First-principles data

| Compound | System | Method | Remark | Result |
|---|---|---|---|---|
| polar Pca2_1 Hf$_{0.5}$Zr$_{0.5}$O$_2$(001) slab between the Ti faces of two TiN(111) electrodes shorted together | film 8 cation planes thick, ordered alloy, rock-salt TiN strained in-plane to the film, abrupt one-domain model, polarization measured against cubic fluorite, Nb-for-metal substitution in the electrode's first plane at the top interface, polarization away from the top interface | RPBE on r²SCAN+rVV10 geometries | the same calculation in HSE06 missed its lab check; the film became distorted at an interface | electron SBH at the interface on the tail side of the polarization vector 0.88 eV; electron barrier Φ$_e$ at the interface with positive bound polarization charge 0.34 eV; Φ$_p$ (P pointing away from the interface) 3.24 eV; Φ$_p$ (P pointing toward the interface) 3.79 eV |
| polar Pca2_1 ZrO$_2$(001) slab between the Ti faces of two TiN(111) electrodes shorted together | 8 cation planes thick, rock-salt TiN strained to fit the film, abrupt single-domain model, polarization counted from cubic fluorite, with 1/2 O added for each outermost cation at its top interface, polarized toward the top interface | RPBE on r²SCAN+rVV10 geometries | the same calculation in HSE06 missed its lab check | electron SBH at the interface on the tail side of the polarization vector 0.79 eV; electron barrier Φ$_e$ at the interface with positive bound polarization charge 0.31 eV; Φ$_p$ (P pointing away from the interface) 3.16 eV; Φ$_p$ (P pointing toward the interface) 3.64 eV |
| wurtzite Al$_{0.67}$Sc$_{0.33}$N(0001) grown on W(110) and capped with Al(111), under short-circuit conditions | 8 cation planes thick, ordered alloy with zigzag chains of the rarer cation, bcc W and fcc Al strained to fit the film, abrupt single-domain model, polarized toward the top interface | HSE06 band edges on the r²SCAN+rVV10 line-up | this method missed its lab check | electron SBH at the interface on the tail side of the polarization vector 1.25 eV; electron barrier Φ$_e$ at the interface with positive bound polarization charge 1.47 eV; Φ$_p$ (P pointing away from the interface) 2.96 eV; Φ$_p$ (P pointing toward the interface) 2.74 eV |
| w-Zn$_{0.67}$Mg$_{0.33}$O(0001) capacitor (Mo(110) electrodes, shorted, V = 0) | 8 cation layers, ordered zigzag-chain alloy, bcc Mo electrodes lattice-matched to the film, monodomain | RPBE on r²SCAN+rVV10 geometries | the same calculation in HSE06 missed its lab check; the electrode is strained by up to 5.3%; an interface reacted; carriers spilled into the film in r2SCAN+rVV10, so barriers and fields reflect a pinned band edge, not the interface | electron SBH at the interface on the tail side of the polarization vector -0.64 eV; electron barrier Φ$_e$ at the interface with positive bound polarization charge -0.08 eV; Φ$_p$ (P pointing away from the interface) 2.47 eV; Φ$_p$ (P pointing toward the interface) 1.91 eV |
| short-circuited Fe(001)/KNbO$_3$(001)/Fe(001) capacitor with a tetragonal P4mm film | KO-terminated film of 17 cation planes, bcc Fe electrodes coherently strained to the film, sharp interfaces, monodomain | RPBE on r²SCAN+rVV10 geometries | the same calculation in HSE06 missed its lab check; sensitive to the k-mesh; carriers spilled into the film in r2SCAN+rVV10, so barriers and fields reflect a pinned band edge, not the interface | electron SBH at the interface on the tail side of the polarization vector 0.30 eV; electron barrier Φ$_e$ at the interface with positive bound polarization charge -0.47 eV; Φ$_p$ (P pointing away from the interface) 1.34 eV; Φ$_p$ (P pointing toward the interface) 2.10 eV |
| polar Pca2_1 Hf$_{0.5}$Zr$_{0.5}$O$_2$(001) slab between the Nb faces of two NbN(111) electrodes shorted together | 8 cation layers, ordered alloy, rock-salt NbN strained to match the film, abrupt interfaces, single domain, polarization referenced to cubic fluorite | spin-polarized r²SCAN+rVV10 on geometries relaxed without spin | the same calculation in HSE06 missed its lab check; an electrode reconstructed; electrons in the film probably pin an interface's barrier | electron barrier Φ$_e$ at the interface with positive bound polarization charge 0.37 eV |
| w-Al$_{0.67}$Sc$_{0.33}$N(0001) capacitor (Nb(111) electrodes, shorted, V = 0) | t = 8 cation layers, ordered zigzag chains of minority cations, bcc Nb strained to film, monodomain, abrupt interfaces | RPBE on r²SCAN+rVV10 geometries | the same calculation in HSE06 missed its lab check; the electrode is strained by up to 5.3% | electron SBH at the interface on the tail side of the polarization vector 0.97 eV; electron barrier Φ$_e$ at the interface with positive bound polarization charge 0.75 eV; Φ$_p$ (P pointing away from the interface) 1.97 eV; Φ$_p$ (P pointing toward the interface) 2.19 eV |
| polar Pca2_1 ZrO$_2$(001) slab between the N faces of two ZrN(111) electrodes shorted together | 8 cation planes thick, rock-salt ZrN strained to fit the film, single domain, polarization counted from cubic fluorite | HSE06 band edges on the r²SCAN+rVV10 line-up | this method missed its lab check; the electrode is strained by up to 6.2%; an electrode reconstructed; an interface reacted | electron SBH at the interface on the tail side of the polarization vector 2.49 eV; electron barrier Φ$_e$ at the interface with positive bound polarization charge 1.81 eV; Φ$_p$ (P pointing away from the interface) 3.11 eV; Φ$_p$ (P pointing toward the interface) 3.79 eV |
| short-circuited Ru(0001)/Pca2_1-ZrO$_2$(111)/Ru(0001) heterostructure | 6 cation planes thick, hcp Ru strained to fit the film, abrupt single-domain model, polarization counted from cubic fluorite, with 1/2 N added for each outermost cation at its top interface, polarized toward the top interface | PBEsol with a finer k-mesh on r²SCAN+rVV10 geometries | the same calculation in HSE06 missed its lab check | electron SBH at the interface on the tail side of the polarization vector 1.44 eV; electron barrier Φ$_e$ at the interface with positive bound polarization charge 1.77 eV; Φ$_p$ (P pointing away from the interface) 2.39 eV; Φ$_p$ (P pointing toward the interface) 2.06 eV |
| wurtzite-structured ZnO(0001) thin film with nitrogen-terminated MoN(0001) top and bottom electrodes shorted together | idealized single-domain stack with sharp interfaces, film of 8 cation planes, its in-plane lattice imposed on MoN (NiAs prototype) | RPBE on r²SCAN+rVV10 geometries | the same calculation in HSE06 missed its lab check; an electrode reconstructed; carriers spilled into the film in r2SCAN+rVV10, so barriers and fields reflect a pinned band edge, not the interface | electron SBH at the interface on the tail side of the polarization vector 1.13 eV; electron barrier Φ$_e$ at the interface with positive bound polarization charge 0.64 eV; Φ$_p$ (P pointing away from the interface) -0.21 eV; Φ$_p$ (P pointing toward the interface) 0.28 eV |
| a shorted capacitor of wurtzite Al0.86B0.14N (0001) between Rh(111) electrodes | 8 cation planes thick, ordered alloy with zigzag chains of the rarer cation, fcc Rh strained to fit the film, abrupt single-domain model | LDA on r²SCAN+rVV10 geometries | the same calculation in HSE06 missed its lab check | electron SBH at the interface on the tail side of the polarization vector 3.29 eV; electron barrier Φ$_e$ at the interface with positive bound polarization charge 2.47 eV; Φ$_p$ (P pointing away from the interface) 1.18 eV; Φ$_p$ (P pointing toward the interface) 2.00 eV |
| Pca2_1 Hf$_{0.5}$Zr$_{0.5}$O$_2$(111) ferroelectric capacitor with Pt(111) electrodes under short-circuit boundary conditions | 6 cation planes thick, ordered alloy, fcc Pt strained to fit the film, abrupt single-domain model, polarization counted from cubic fluorite, with Nb in place of all the outermost cations and 1/2 O added for each outermost cation at its top interface, polarized away from the top interface | r²SCAN+rVV10 | the same calculation in HSE06 missed its lab check; an electrode reconstructed | electron SBH at the interface on the tail side of the polarization vector 1.92 eV; electron barrier Φ$_e$ at the interface with positive bound polarization charge 2.41 eV; Φ$_p$ (P pointing away from the interface) 2.63 eV; Φ$_p$ (P pointing toward the interface) 2.14 eV |
| a shorted capacitor of wurtzite Zn0.67Mg0.33O (0001) between Ti-ended TiC(111) electrodes | 8 cation planes thick, ordered alloy with zigzag chains of the rarer cation, rock-salt TiC strained to fit the film, single domain | PBEsol with a finer k-mesh on r²SCAN+rVV10 geometries | the same calculation in HSE06 missed its lab check; the electrode is strained by up to 6.1%; an interface reacted; carriers spilled into the film in r2SCAN+rVV10, so barriers and fields reflect a pinned band edge, not the interface | electron SBH at the interface on the tail side of the polarization vector -1.00 eV; electron barrier Φ$_e$ at the interface with positive bound polarization charge -0.06 eV; Φ$_p$ (P pointing away from the interface) 2.60 eV; Φ$_p$ (P pointing toward the interface) 1.66 eV |
| short-circuited Re/wz-Zn$_{0.67}$Mg$_{0.33}$O/Re heterostructure with all layers (0001)-oriented | monodomain ordered-alloy slab of 8 cation planes, minority cations forming zigzag chains, hcp Re strained to be commensurate with the slab | LDA on r²SCAN+rVV10 geometries | the same calculation in HSE06 missed its lab check; an interface reacted; a band edge is near the Fermi level in r2SCAN+rVV10, so carriers may spill into the film | electron SBH at the interface on the tail side of the polarization vector -0.59 eV; electron barrier Φ$_e$ at the interface with positive bound polarization charge 0.18 eV; Φ$_p$ (P pointing away from the interface) 2.24 eV; Φ$_p$ (P pointing toward the interface) 1.47 eV |
| a shorted capacitor of polar (Pca21) ZrO2 (111) between Re(0001) electrodes | 6 cation planes thick, hcp Re strained to fit the film, abrupt single-domain model, polarization counted from cubic fluorite | TASK on r²SCAN+rVV10 geometries | the same calculation in HSE06 missed its lab check | electron SBH at the interface on the tail side of the polarization vector 1.69 eV; electron barrier Φ$_e$ at the interface with positive bound polarization charge 1.43 eV; Φ$_p$ (P pointing away from the interface) 3.40 eV; Φ$_p$ (P pointing toward the interface) 3.66 eV |
| short-circuited capacitor of tetragonal P4mm KNbO$_3$(001) with TiN(001) electrodes | 16 cation planes thick, ending in NbO2 below and KO above, rock-salt TiN strained to fit the film, started as one domain, polarized away from the top interface | LDA on r²SCAN+rVV10 geometries | the same calculation in HSE06 missed its lab check; the electrode is strained by up to 6.0%; sensitive to the k-mesh; carriers spilled into the film in r2SCAN+rVV10, so barriers and fields reflect a pinned band edge, not the interface | electron SBH at the interface on the tail side of the polarization vector -0.44 eV; electron barrier Φ$_e$ at the interface with positive bound polarization charge -0.34 eV; Φ$_p$ (P pointing away from the interface) 1.96 eV; Φ$_p$ (P pointing toward the interface) 1.87 eV |
| shorted capacitor of polar (Pca21) Hf0.5Zr0.5O2 (001) on Ti-ended TiN(111) and under RuAl(110) | 8 cation planes thick, ordered alloy, rock-salt TiN and CsCl-type RuAl strained to fit the film, abrupt single-domain model, polarization counted from cubic fluorite, polarized toward the top interface | r²SCAN+rVV10 | the same calculation in HSE06 missed its lab check | electron SBH at the interface on the tail side of the polarization vector 1.02 eV; electron barrier Φ$_e$ at the interface with positive bound polarization charge 1.84 eV; Φ$_p$ (P pointing away from the interface) 3.61 eV; Φ$_p$ (P pointing toward the interface) 2.80 eV |
| a shorted capacitor of polar (Pca21) Hf0.5Zr0.5O2 (111) between Ir(111) electrodes | 6 cation planes thick, ordered alloy, fcc Ir strained to fit the film, abrupt single-domain model, polarization counted from cubic fluorite, with 1/2 O removed and 1/2 N added for each outermost cation at its top interface, polarized away from the top interface | TASK on r²SCAN+rVV10 geometries | the same calculation in HSE06 missed its lab check | electron SBH at the interface on the tail side of the polarization vector 2.38 eV; electron barrier Φ$_e$ at the interface with positive bound polarization charge 2.72 eV; Φ$_p$ (P pointing away from the interface) 2.94 eV; Φ$_p$ (P pointing toward the interface) 2.60 eV |
| w-Al$_{0.67}$Sc$_{0.33}$N(0001) capacitor (Pt(111) electrodes, shorted, V = 0) | 8 cation planes, ordered alloy with zigzag chains of the minority cation, fcc Pt strained to the film, abrupt single-domain model, first metal plane of the top electrode replaced by Mo, polarization pointing away from the top interface | TASK on r²SCAN+rVV10 geometries | the same calculation in HSE06 missed its lab check; an electrode reconstructed | electron SBH at the interface on the tail side of the polarization vector 1.10 eV; electron barrier Φ$_e$ at the interface with positive bound polarization charge 2.76 eV; Φ$_p$ (P pointing away from the interface) 2.96 eV; Φ$_p$ (P pointing toward the interface) 1.30 eV |
| short-circuited Ru(0001)/Pca2_1-Hf$_{0.5}$Zr$_{0.5}$O$_2$(111)/Ru(0001) heterostructure | 6 cation layers thick, ordered cation sublattice, hcp Ru matched to the film's in-plane cell, single-domain model with abrupt interfaces, polarization taken relative to cubic fluorite, Pt-substituted first electrode plane at the top interface, polarization pointing away from that interface | TASK on r²SCAN+rVV10 geometries | the same calculation in HSE06 missed its lab check | electron SBH at the interface on the tail side of the polarization vector 2.78 eV; electron barrier Φ$_e$ at the interface with positive bound polarization charge 2.43 eV; Φ$_p$ (P pointing away from the interface) 2.54 eV; Φ$_p$ (P pointing toward the interface) 2.88 eV |
| a shorted capacitor of polar (Pca21) ZrO2 (111) between Ag(111) electrodes | 6 cation planes thick, fcc Ag strained to fit the film, abrupt single-domain model, polarization counted from cubic fluorite | TASK on r²SCAN+rVV10 geometries | the same calculation in HSE06 missed its lab check; the electrode is strained by up to 6.2% | electron SBH at the interface on the tail side of the polarization vector 1.89 eV; electron barrier Φ$_e$ at the interface with positive bound polarization charge 1.34 eV; Φ$_p$ (P pointing away from the interface) 3.23 eV; Φ$_p$ (P pointing toward the interface) 3.77 eV |
| metal–ferroelectric–metal stack (P4mm KNbO$_3$ (001) film, IrAl (001) electrodes with Ir termination, short-circuited) | 16 cation planes thick, ending in NbO2 below and KO above, CsCl-type IrAl strained to fit the film, abrupt single-domain model, polarized toward the top interface, reached by spontaneous reversal from the opposite polarity | r²SCAN+rVV10 | the same calculation in HSE06 missed its lab check; the electrode is strained by up to 6.1%; sensitive to the k-mesh; carriers spilled into the film in r2SCAN+rVV10, so barriers and fields reflect a pinned band edge, not the interface | electron SBH at the interface on the tail side of the polarization vector 0.13 eV; electron barrier Φ$_e$ at the interface with positive bound polarization charge -0.30 eV; Φ$_p$ (P pointing away from the interface) 1.85 eV; Φ$_p$ (P pointing toward the interface) 2.28 eV |
| (001)-oriented SrRuO$_3$/P4mm-PbTiO$_3$/SrRuO$_3$ heterostructure with RuO$_2$-terminated electrodes under short-circuit boundary conditions | 17-cation-plane film, PbO termination, cubic perovskite SrRuO$_3$ electrodes coherently strained to the film, sharp single-domain model, top terminal cation plane fully La-substituted, polarization pointing down, away from the top interface | PBEsol with a finer k-mesh on r²SCAN+rVV10 geometries | the same calculation in HSE06 missed its lab check; sensitive to spin; carriers spilled into the film in r2SCAN+rVV10, so barriers and fields reflect a pinned band edge, not the interface | electron SBH at the interface on the tail side of the polarization vector 0.52 eV; electron barrier Φ$_e$ at the interface with positive bound polarization charge -0.06 eV; Φ$_p$ (P pointing away from the interface) 1.15 eV; Φ$_p$ (P pointing toward the interface) 1.73 eV |
| wurtzite ZnO(0001) film sandwiched between Hf-terminated HfN(111) electrodes under short-circuit conditions | 8 cation layers thick, rock-salt HfN strained to match the film, single domain | PBEsol on r²SCAN+rVV10 geometries | the same calculation in HSE06 missed its lab check; an interface reacted; sensitive to the k-mesh; a band edge is near the Fermi level in r2SCAN+rVV10, so carriers may spill into the film | electron SBH at the interface on the tail side of the polarization vector -0.41 eV; electron barrier Φ$_e$ at the interface with positive bound polarization charge -0.57 eV; Φ$_p$ (P pointing away from the interface) 1.12 eV; Φ$_p$ (P pointing toward the interface) 1.28 eV |
| shorted capacitor of monoclinic (P21/c) Hf$_{0.5}$Zr$_{0.5}$O$_2$ (001) between O-ended RuO$_2$(100) electrodes | 8 cation planes thick, ordered alloy, clamped to the polar phase's lattice, twofold axis a along the polar phase's long axis, rutile RuO2 strained to fit the film, abrupt single-domain model | spin-polarized r²SCAN+rVV10 on geometries relaxed without spin | the same calculation in HSE06 missed its lab check | average electron Schottky barrier of the top and bottom interfaces 2.75 eV; mean Schottky barrier for holes at the two interfaces 1.60 eV |
| short-circuited Mo(110)/Pca2_1-ZrO$_2$(001)/Mo(110) heterostructure | 8 cation planes thick, bcc Mo strained to fit the film, abrupt single-domain model, polarization counted from cubic fluorite, with 1 O removed for each outermost cation at its top interface, polarized away from the top interface | LDA on r²SCAN+rVV10 geometries | the same calculation in HSE06 missed its lab check | electron SBH at the interface on the tail side of the polarization vector 0.95 eV; electron barrier Φ$_e$ at the interface with positive bound polarization charge 1.13 eV; Φ$_p$ (P pointing away from the interface) 2.86 eV; Φ$_p$ (P pointing toward the interface) 2.68 eV |
| a shorted capacitor of tetragonal (P4mm) BaTiO3 (001) on SrO-ended SrRuO3(001) and under SrO-ended SrVO3(001) | 17 cation planes thick, ending in TiO2, cubic perovskite SrRuO3 and cubic perovskite SrVO3 strained to fit the film, abrupt single-domain model, polarized away from the top interface, reached by spontaneous reversal from the opposite polarity | r²SCAN+rVV10 | the same calculation in HSE06 missed its lab check; sensitive to spin; a band edge is near the Fermi level in r2SCAN+rVV10, so carriers may spill into the film | electron SBH at the interface on the tail side of the polarization vector 0.55 eV; electron barrier Φ$_e$ at the interface with positive bound polarization charge 0.19 eV; Φ$_p$ (P pointing away from the interface) 1.67 eV; Φ$_p$ (P pointing toward the interface) 2.03 eV |
| short-circuited Pt(001)/BaTiO$_3$(001)/Pt(001) capacitor with a tetragonal P4mm film | 17 cation planes thick, ending in BaO, fcc Pt strained to fit the film, abrupt single-domain model, with La in place of all the outermost cations at its top interface, polarized away from the top interface, reached by spontaneous reversal from the opposite polarity | r²SCAN+rVV10 | the same calculation in HSE06 missed its lab check | electron SBH at the interface on the tail side of the polarization vector 1.03 eV; electron barrier Φ$_e$ at the interface with positive bound polarization charge 1.20 eV; Φ$_p$ (P pointing away from the interface) 1.20 eV; Φ$_p$ (P pointing toward the interface) 1.03 eV |